DFT results

[DFT-r2SCAN] Mo-terminated A15 Mo3Al(111) with a flat, clean surface, single primitive cell in the surface plane, no lateral supercell (remark: not checked against measurements): probability of electron reflection into another band = 0.63
[DFT-r2SCAN] clean, atomically flat CsCl-type RhAl(110) surface, single primitive cell in the surface plane, no lateral supercell (remark: not checked against measurements): probability of electron reflection into another band = 0.02